{"compound": "BaLa2Nb2O9", "space_group": "I4/mmm", "system": "+0.5% uniaxial strain along [100]", "method": "r2SCAN", "cell volume per atom [Å³/atom]": 14}
{"compound": "Fe₃Ge", "space_group": "Pm-3m, cubic", "system": "uud spin arrangement", "method": "SCAN+rVV10", "remark": "doubtful", "ΔE vs. the FM-start solution [meV per Fe atom]": 209.4}
{"compound": "Pb₄SSe₂Te", "space_group": "C2/m, monoclinic", "system": "+0.75% biaxial strain parallel to (001)", "method": "r2SCAN", "remark": "doubtful", "hole eff. mass (directional harmonic avg.) [mₑ]": 0.153}
{"compound": "beta-MoB2", "space_group": "R-3m", "experimental value": "MoB2 (hexagonal, P6/mmm): formation enthalpy -96.3 kJ/mol (298 K)", "method": "TPSS", "remark": "doubtful: it includes the strain energy of another functional's geometry", "ΔEf [eV/atom]": -0.5}
{"compound": "Sc₃Pd₂Ag", "space_group": "P4/mmm, tetragonal", "method": "MACE-MPA-0 (machine-learned potential)", "B0 [GPa]": 85}
{"compound": "Zr4C2NO", "space_group": "R-3m", "method": "SevenNet-l3i5 (machine-learned potential)", "Voigt–Reuss–Hill shear modulus [GPa]": 94.64, "aggregate Young's modulus Y (VRH) [GPa]": 247.4, "elastic constant C11 [GPa]": 352.6, "elastic constant C12 [GPa]": 151.1, "elastic constant C13 [GPa]": 145.8, "elastic constant C33 [GPa]": 331.4}
{"compound": "PbNi2Cl6", "space_group": "P-31m", "method": "revTPSS", "maximum local spin moment [μB]": 1.511}
{"compound": "InAl₃N₄", "space_group": "Pm, monoclinic", "system": "(001) plane strained biaxially by +3%, remaining dimensions unchanged", "method": "PBEsol", "static relative permittivity": 10}
{"compound": "BaCaMnCoO5", "space_group": "I4/mmm", "system": "-1% uniaxial strain along [001]", "method": "r2SCAN", "lattice parameter along the a axis [Å]": 5.491, "cell length c [Å]": 14.63, "theoretical density [g/cm3]": 5.591, "average nearest-neighbor distance [Å]": 2.066, "minimum first-shell coordination distance d_min of O [Å]": 1.912, "longest O bond length in the first coordination shell [Å]": 2.001}
{"compound": "Ti2RuSi2", "space_group": "P4/mbm", "system": "-0.8% uniaxial strain along [100]", "method": "revTPSS", "electronic DOS in a window of about ±0.2 eV centered on the Fermi energy [states/eV per atom]": 0.589}
{"compound": "In₂AsP", "space_group": "P4/mmm, tetragonal", "system": "+1.5% shear deformation between [001] and [110]", "method": "PBEsol+SOC", "remark": "doubtful", "Fermi velocity averaged over the Fermi surface [10⁵ m/s]": 6.594}
{"compound": "Nb3Ir", "space_group": "Pm-3n", "system": "-1.2% biaxial strain in the (111) plane", "method": "r2SCAN", "electronic DOS in a window of about ±0.2 eV centered on the Fermi energy [states/eV per atom]": 0.603, "strain energy [meV atom⁻¹]": 5.763, "average in-plane normal stress (+ tensile, − compressive) [GPa]": -4.279}
{"compound": "Cs₂CrOBr₅", "space_group": "I4mm, tetragonal", "method": "HSE06", "computed band gap [eV]": 1.5}
{"compound": "Sr₂BiNbO₆", "space_group": "C2/m, monoclinic", "system": "with the lattice vectors of Ba₂BiNbO₆", "method": "MACE-MPA-0 (machine-learned potential)", "Voigt–Reuss–Hill shear modulus [GPa]": 36.65, "aggregate Young's modulus Y (VRH) [GPa]": 97.69, "Poisson's ratio (Hill)": 0.333, "longitudinal wave speed cL in a polycrystal [km/s]": 5.024, "polycrystalline transverse sound velocity [km/s]": 2.514, "Debye temperature from elastic wave velocities [K]": 330.4}
{"compound": "HfSn₂S₂Se₄", "space_group": "P3m1, trigonal", "method": "rev-vdW-DF2", "computed min. direct gap [eV]": 0.816}
{"compound": "CuGaOTe", "space_group": "P4/nmm, tetragonal", "method": "BEEF-vdW", "ΔEf [eV/atom]": -0.6}
{"compound": "Mg4La4Li3CdIn4", "space_group": "P-43m", "method": "HSE06", "B0 [GPa]": 44}
{"compound": "HfIr₂VO₈", "space_group": "C222, orthorhombic", "method": "PBEsol", "computed band gap [eV]": 0.0}
{"compound": "Zr₄Ir₂Co", "space_group": "R-3m, rhombohedral", "method": "r2SCAN", "electronic DOS in a window of about ±0.2 eV centered on the Fermi energy [states/eV per atom]": 0.525, "spin polarization near the Fermi level [%]": 31.03, "maximum local spin moment [μB]": 1.566}
{"compound": "TeAs₂", "space_group": "P-3m1, trigonal", "system": "+1.5% strain applied along the [1-100] axis", "method": "r2SCAN+D3(BJ)", "lattice parameter along the a axis [Å]": 3.958, "cell length c [Å]": 16.59, "theoretical density [g/cm3]": 6.201, "average nearest-neighbor distance [Å]": 2.712, "minimum first-shell coordination distance d_min of As [Å]": 2.573, "longest As bond length in the first coordination shell [Å]": 2.963}
{"compound": "Hf₂W₂N₃", "space_group": "Imm2, orthorhombic", "system": "(010) plane strained biaxially by -3%, remaining dimensions unchanged", "method": "mBEEF", "electronic DOS in a window of about ±0.2 eV centered on the Fermi energy [states/eV per atom]": 0.436}
{"compound": "FeCoPt₂", "space_group": "Pmmm, orthorhombic", "method": "PBEsol", "ΔEf [eV/atom]": -0.1}
{"compound": "Au₃Mg₄", "space_group": "I4/mmm, tetragonal", "system": "+3.6% biaxial strain parallel to (110)", "method": "r2SCAN", "electronic DOS in a window of about ±0.2 eV centered on the Fermi energy [states/eV per atom]": 0.301, "strain energy [meV atom⁻¹]": 21.22, "average in-plane normal stress (+ tensile, − compressive) [GPa]": 4.625}
{"compound": "ZrTiPd2Si2", "space_group": "P-4m2", "system": "P-4m2 order with 67% unlike pairs", "method": "PET-OMat-S (machine-learned potential)", "cell volume per atom [Å³/atom]": 18}
{"compound": "Pd2B", "space_group": "Pnnm", "method": "AM05", "computed band gap [eV]": 0.0}
{"compound": "Pt₂MoS₆", "space_group": "C2/m, monoclinic", "method": "PBEsol+DMFT", "largest long-lived d-shell local moment in the paramagnetic state [μB]": 1.530, "largest instantaneous d-shell magnetic moment [μB]": 2.217}
{"compound": "Cd5Zn2Te7", "space_group": "R3m", "method": "HSE06", "lattice parameter along the a axis [Å]": 4.550, "cell length c [Å]": 78.39, "theoretical density [g/cm3]": 5.621, "average nearest-neighbor distance [Å]": 2.762}
{"compound": "Ba4Zn2PNAs2", "space_group": "Pm", "system": "-1% biaxial strain in the (001) plane", "method": "r2SCAN", "computed min. direct gap [eV]": 0.718}
{"compound": "AgGaTe2", "space_group": "I-42d", "system": "+1.5% biaxial strain in the (001) plane", "method": "HSE06", "out-of-plane strain normal to (001) [%]": -1.934}
{"compound": "Sn₂BiSbSe₂S₃", "space_group": "Cm, monoclinic", "method": "SG4", "ΔEf [eV/atom]": -0.3}
{"compound": "Zr₂PtCo₃Si₄", "space_group": "P-4m2, tetragonal", "method": "PBEsol", "remark": "without LO-TO splitting", "maximum zone-center phonon frequency (no LO-TO splitting) [cm^-1]": 493}
{"compound": "Ta₂NbSbO₁₀", "space_group": "Pm, monoclinic", "system": "+4.5% biaxial strain parallel to (010)", "method": "rev-vdW-DF2", "remark": "doubtful", "hole eff. mass (directional harmonic avg.) [mₑ]": 5.811}